Simulation summary

* Sc2IrO6 [P42/mnm]: Boltzmann equation in r2SCAN proportion of κL due to wave-like phonon tunnelling at 300 K (Boltzmann equation, r2SCAN) 2.52 %, r2SCAN average phonon linewidth-to-frequency ratio at 300 K 1.6 %
* SbS2 [P21]: Boltzmann equation in r2SCAN+rVV10 proportion of κL due to wave-like phonon tunnelling at 300 K (Boltzmann equation, r2SCAN) 11.50 %, ratio of maximum to minimum directional lattice thermal conductivity at 300 K from the Boltzmann transport equation with the r2SCAN functional 1.88, worst-direction phonon thermal conductivity kph at 300 K (Boltzmann transport, r2SCAN) 0.99 W/m-K, average frequency-normalised phonon linewidth at 300 K (Boltzmann transport, r2SCAN) 2.80 %, direction-averaged lattice contribution to the thermal conductivity at 300 K from Boltzmann transport theory at the r2SCAN level 1.33 W/m-K
* ZnAl2GeN4 [I-42m]: Boltzmann equation in r2SCAN proportion of κL due to wave-like phonon tunnelling at 300 K (Boltzmann equation, r2SCAN) 0.23 %, ratio of maximum to minimum directional lattice thermal conductivity at 300 K from the Boltzmann transport equation with the r2SCAN functional 1.11, worst-direction phonon thermal conductivity kph at 300 K (Boltzmann transport, r2SCAN) 73.65 W/m-K, average frequency-normalised phonon linewidth at 300 K (Boltzmann transport, r2SCAN) 0.43 %, direction-averaged lattice contribution to the thermal conductivity at 300 K from Boltzmann transport theory at the r2SCAN level 79.28 W/m-K
* forsterite (Mg2SiO4): Boltzmann equation in r2SCAN proportion of κL due to wave-like phonon tunnelling at 300 K (Boltzmann equation, r2SCAN) 4.77 %, ratio of maximum to minimum directional lattice thermal conductivity at 300 K from the Boltzmann transport equation with the r2SCAN functional 2.14, worst-direction phonon thermal conductivity kph at 300 K (Boltzmann transport, r2SCAN) 6.55 W/m-K, average frequency-normalised phonon linewidth at 300 K (Boltzmann transport, r2SCAN) 1.18 %, direction-averaged lattice contribution to the thermal conductivity at 300 K from Boltzmann transport theory at the r2SCAN level 10.89 W/m-K, direction-averaged κL (r2SCAN, 300 K, 20 nm grains) 4.8 W/m-K [observed: thermal conductivity 3.35 W/(m K) (forsterite, 298 K, substrate ceramic)]
* Cs2AgTaTe4 [Fddd]: Boltzmann equation in r2SCAN+rVV10 proportion of κL due to wave-like phonon tunnelling at 300 K (Boltzmann equation, r2SCAN) 17.00 %, ratio of maximum to minimum directional lattice thermal conductivity at 300 K from the Boltzmann transport equation with the r2SCAN functional 2.83, worst-direction phonon thermal conductivity kph at 300 K (Boltzmann transport, r2SCAN) 0.24 W/m-K, average frequency-normalised phonon linewidth at 300 K (Boltzmann transport, r2SCAN) 4.00 %, direction-averaged lattice contribution to the thermal conductivity at 300 K from Boltzmann transport theory at the r2SCAN level 0.43 W/m-K
* CrSbS3 [Pnma]: Boltzmann equation in r2SCAN+rVV10 proportion of κL due to wave-like phonon tunnelling at 300 K (Boltzmann equation, r2SCAN) 5.15 %, average frequency-normalised phonon linewidth at 300 K (Boltzmann transport, r2SCAN) 1.69 %
* RbAgHfTe3 [P21/m]: Boltzmann equation in r2SCAN proportion of κL due to wave-like phonon tunnelling at 300 K (Boltzmann equation, r2SCAN) 11.48 %, ratio of maximum to minimum directional lattice thermal conductivity at 300 K from the Boltzmann transport equation with the r2SCAN functional 3.82, worst-direction phonon thermal conductivity kph at 300 K (Boltzmann transport, r2SCAN) 0.38 W/m-K, average frequency-normalised phonon linewidth at 300 K (Boltzmann transport, r2SCAN) 4.82 %, direction-averaged lattice contribution to the thermal conductivity at 300 K from Boltzmann transport theory at the r2SCAN level 0.93 W/m-K, direction-averaged κL (r2SCAN, 300 K, 50 nm grains) 0.6 W/m-K
* orthorhombic GdScO3: Boltzmann equation in r2SCAN proportion of κL due to wave-like phonon tunnelling at 300 K (Boltzmann equation, r2SCAN) 10.83 %, r2SCAN average phonon linewidth-to-frequency ratio at 300 K 2.9 %
* Ca2ZrO4 [Pbam]: Boltzmann equation in r2SCAN proportion of κL due to wave-like phonon tunnelling at 300 K (Boltzmann equation, r2SCAN) 5.11 %, ratio of maximum to minimum directional lattice thermal conductivity at 300 K from the Boltzmann transport equation with the r2SCAN functional 2.07, worst-direction phonon thermal conductivity kph at 300 K (Boltzmann transport, r2SCAN) 6.44 W/m-K, average frequency-normalised phonon linewidth at 300 K (Boltzmann transport, r2SCAN) 2.01 %, directionally averaged lattice contribution to the thermal conductivity at 300 K (DFT, r2SCAN) 8.86 W/m-K
* InSb3Se6 [P21/m]: Boltzmann equation in r2SCAN+rVV10 proportion of κL due to wave-like phonon tunnelling at 300 K (Boltzmann equation, r2SCAN) 17.15 %, average frequency-normalised phonon linewidth at 300 K (Boltzmann transport, r2SCAN) 4.16 %, direction-averaged lattice contribution to the thermal conductivity at 300 K from Boltzmann transport theory at the r2SCAN level 1.04 W/m-K, average κ_lat (r2SCAN+vdW, 300 K, grain size 20 nm) 0.663 W/m-K
* AgCuSe2 [C2/m]: Boltzmann equation in r2SCAN+rVV10 proportion of κL due to wave-like phonon tunnelling at 300 K (Boltzmann equation, r2SCAN) 6.00 %, average frequency-normalised phonon linewidth at 300 K (Boltzmann transport, r2SCAN) 3.50 %
* AuAsO4 [C2/c]: Boltzmann equation in r2SCAN proportion of κL due to wave-like phonon tunnelling at 300 K (Boltzmann equation, r2SCAN) 2.80 %, ratio of maximum to minimum directional lattice thermal conductivity at 300 K from the Boltzmann transport equation with the r2SCAN functional 3.13, worst-direction phonon thermal conductivity kph at 300 K (Boltzmann transport, r2SCAN) 3.99 W/m-K, average frequency-normalised phonon linewidth at 300 K (Boltzmann transport, r2SCAN) 1.50 %, directionally averaged lattice contribution to the thermal conductivity at 300 K (DFT, r2SCAN) 8.7 W/m-K
* CuGeF6 [P-1]: Boltzmann equation in r2SCAN proportion of κL due to wave-like phonon tunnelling at 300 K (Boltzmann equation, r2SCAN) 6.65 %, average frequency-normalised phonon linewidth at 300 K (Boltzmann transport, r2SCAN) 2.78 %
* Mg2SnGeN4 [Pmn21]: Boltzmann equation in r2SCAN proportion of κL due to wave-like phonon tunnelling at 300 K (Boltzmann equation, r2SCAN) 0.33 %, ratio of maximum to minimum directional lattice thermal conductivity at 300 K from the Boltzmann transport equation with the r2SCAN functional 1.40, worst-direction phonon thermal conductivity kph at 300 K (Boltzmann transport, r2SCAN) 42.19 W/m-K, average frequency-normalised phonon linewidth at 300 K (Boltzmann transport, r2SCAN) 0.39 %, directionally averaged lattice contribution to the thermal conductivity at 300 K (DFT, r2SCAN) 52.0 W/m-K
* Zn2TeSe [P-4m2]: Boltzmann equation in r2SCAN+rVV10 proportion of κL due to wave-like phonon tunnelling at 300 K (Boltzmann equation, r2SCAN) 0.00 %, ratio of maximum to minimum directional lattice thermal conductivity at 300 K from the Boltzmann transport equation with the r2SCAN functional 1.09, worst-direction phonon thermal conductivity kph at 300 K (Boltzmann transport, r2SCAN) 12.33 W/m-K, average frequency-normalised phonon linewidth at 300 K (Boltzmann transport, r2SCAN) 1.10 %, direction-averaged lattice contribution to the thermal conductivity at 300 K from Boltzmann transport theory at the r2SCAN level 13.08 W/m-K
* Zn3TeO6 [C2/c]: Boltzmann equation in r2SCAN proportion of κL due to wave-like phonon tunnelling at 300 K (Boltzmann equation, r2SCAN) 29.10 %, r2SCAN average phonon linewidth-to-frequency ratio at 300 K 3.4 %